| Compound | System | Theory | Remark | Result |
|---|---|---|---|---|
| freestanding ZrO$_{2}$ membrane with ($\bar{1}$01) faces and 8 cation layers, derived from the monoclinic P21/c polymorph | H$_{2}$O adsorbed on both faces, 3 per 35 Å² on each | PBEsol on r2SCAN+rVV10 geometries | the same calculation in r2SCAN+rVV10 missed its lab check | specific surface energy (mean of both faces, relative to the crystal and free H2O at 0 K) -0.36 J m-2; total-energy change on adsorption per H$_{2}$O added to the pristine slab (negative if stabilizing) -1.256 eV |
| unsupported 8-cation-layer Hf$_{0.5}$Zr$_{0.5}$O$_{2}$ (100) slab cleaved from the tetragonal P42/nmc phase | alternating Hf/Zr planes, 2 F substituting for each of 1 O per 37 Å² per side, indexed to a 3.6 × 3.6 × 5.2 Å cell | r2SCAN on r2SCAN+rVV10 geometries | not checked against measurements; it may have no barrier to the lower form; only metastable | specific surface energy (mean of both faces, relative to the crystal and free HF and H2O at 0 K) 0.27 J m-2; E$_{rel}$ w.r.t. bulk monoclinic P21/c, HF(g) and H$_{2}$O(g) at 0 K 192.6 meV per cation; absolute vacuum-level difference between the two surfaces 0.00 eV |
| freestanding HfO$_{2}$ membrane with (111) faces and 5 cation layers, derived from the monoclinic P21/c polymorph | 1 O_ads (peroxide)/49 Å² on each face | LDA on r2SCAN+rVV10 geometries | not checked against measurements | specific surface energy (mean of both faces, relative to the crystal and free O2 at 0 K) 1.61 J m-2; E$_{rel}$ w.r.t. monoclinic P21/c bulk and O$_{2}$(g) at 0 K 487.6 meV per cation; energy of the peroxide-bearing film minus that of the bare film and the O$_{2}$ consumed, per added O -0.110 eV; absolute vacuum-level difference between the two surfaces 0.00 eV |